Calculated properties

1. B2 KI: HSE06 hybrid DFT calculated lowest direct bandgap 4.82 eV; vs experiment: KI (rocksalt, Fm-3m): band gap 6.0 eV
2. Bi<sub>2</sub>TeSI<sub>2</sub> (#31): HSE06+D3 calculated lowest direct bandgap 1.98 eV, D<sub>calc</sub> 7.24 g/cm^3, decomposition energy ΔE<sub>d</sub> (compound minus competing phases) 28 meV atom⁻¹
3. cesium protactinium oxide CsPaO<sub>3</sub> (#227): r2SCAN meta-GGA V/N 20.1 Å^3/atom
4. V<sub>7</sub>Os<sub>5</sub>Be<sub>4</sub> intermetallic (#3): r2SCAN meta-GGA V/N 12.2 Å^3/atom
5. iron vanadium oxide Fe<sub>2</sub>VO<sub>5</sub> (#15): HSE06 hybrid DFT maximum local magnetic moment 4.00 μB, magnetisation μ<sub>0M</sub> 0.00 T, energy change from FM to the most stable non-FM ordering -67 meV per magnetic atom
6. infinite-layer NiEuO<sub>2</sub>: r2SCAN meta-GGA D<sub>calc</sub> 8.22 g/cm^3, decomposition energy ΔE<sub>d</sub> (compound minus competing phases) 40 meV atom⁻¹, E<sub>coh</sub> per atom 5.34 eV/atom, DOS at E<sub>F</sub> 0.89 per eV per atom
7. FeCs<sub>2</sub>SbS<sub>4</sub> (#5): r2SCAN+rVV10 maximum local magnetic moment 3.31 μB, magnetisation μ<sub>0M</sub> 0.00 T, energy change from FM to the most stable non-FM ordering -560 meV per magnetic atom
8. MnBi intermetallic (#129): r2SCAN meta-GGA D<sub>calc</sub> 7.39 g/cm^3, decomposition energy ΔE<sub>d</sub> (compound minus competing phases) 246 meV atom⁻¹, E<sub>coh</sub> per atom 2.55 eV/atom, DOS at E<sub>F</sub> 0.33 per eV per atom; vs experiment: MnBi (hexagonal, P63/mmc): density 8.8 g/cm³
9. BeRbB<sub>3</sub>O<sub>6</sub> (#1): r2SCAN+rVV10 ΔH<sub>f</sub> -2.64 eV/atom
10. GdZnGa (P63/mmc): r2SCAN meta-GGA D<sub>calc</sub> 7.91 g/cm^3, decomposition energy ΔE<sub>d</sub> (compound minus competing phases) 19 meV atom⁻¹, E<sub>coh</sub> per atom 3.39 eV/atom, DOS at E<sub>F</sub> 0.52 per eV per atom
11. cesium rhodium chloride CsRhCl<sub>3</sub> (#221): r2SCAN+rVV10 V/N 24.0 Å^3/atom
12. stibnite (Sb2S3) (Pnma): r2SCAN+rVV10 ΔH<sub>f</sub> -0.29 eV/atom; vs experiment: formation enthalpy -141.8 kJ/mol (298 K)
13. elpasolite AlKRb<sub>2</sub>F<sub>6</sub> (#225): DFT (PBE) total magnetic moment per atom 0.00 Bohr magnetons per atom
14. rubidium lead antimonide RbPbSb (#44): HSEsol V/N 36.2 Å^3/atom
15. orthorhombic BaI2 (Pnma): PBEsol's harmonic phonons ΔE<sub>g</sub>(ZPR) at fixed lattice constants -159 meV, electron–phonon renormalisation of the band gap at 300 K without thermal expansion -506 meV
16. D022 Al<sub>3</sub>V: DFT (PBE) rigidity modulus 99 GPa, E-modulus 233 GPa